[r²SCAN] In2Mg8Pd (space group I4/mmm, No. 139): permittivity at 633 nm (ε1) = -27, permittivity at 633 nm (ε2) = 29
[r²SCAN] BaGe2Zn2 (space group I4/mmm, No. 139): permittivity at 633 nm (ε1) = 5.5, permittivity at 633 nm (ε2) = 24
[r²SCAN] AgP2Y (space group P4/nmm, No. 129): permittivity at 633 nm (ε1) = 5.7, permittivity at 633 nm (ε2) = 9.6
[r²SCAN] Mg2Rh2Zr (space group Cmmm, No. 65): permittivity at 633 nm (ε1) = -4.7, permittivity at 633 nm (ε2) = 15
[r²SCAN] ordered Mg1.5Zn0.5Ag (space group Cmmm, No. 65): permittivity at 633 nm (ε1) = -27, permittivity at 633 nm (ε2) = 19
[r²SCAN] Ca2Mg3Pt2 (space group C2/m, No. 12): permittivity at 633 nm (ε1) = -13, permittivity at 633 nm (ε2) = 10
[r²SCAN+U] Ce3O8U (space group R-3m, No. 166): permittivity at 633 nm (ε1) = 6.3, permittivity at 633 nm (ε2) = 0.26
[r²SCAN] CaGeSc (space group P4/nmm, No. 129): permittivity at 633 nm (ε1) = 12, permittivity at 633 nm (ε2) = 18
[r²SCAN] La2Pt4InSb3 (space group P-4m2): permittivity at 633 nm (ε1) = 2.4, permittivity at 633 nm (ε2) = 17
[r²SCAN] MgPt2SnSr (space group I-4m2, No. 119): permittivity at 633 nm (ε1) = -8.2, permittivity at 633 nm (ε2) = 10
[r²SCAN] Ge2Ir3Sr (space group P6/mmm, No. 191): permittivity at 633 nm (ε1) = -4.4, permittivity at 633 nm (ε2) = 14
[r²SCAN] NbRu2Au (space group P4/mmm): permittivity at 633 nm (ε1) = 5.8, permittivity at 633 nm (ε2) = 52